First-principles data

Pb$_7$S$_4$Se$_3$ (P1), neutral antisite Se on the S sublattice ($\mathrm{Se_{S}}$) (site 3 of 4), 28-atom supercell
functional: PBEsol
remark: doubtful: the cell, or its vacuum, may be too small for this result
mean outward shift of the defect site's first shell of neighbours: 0.028 Å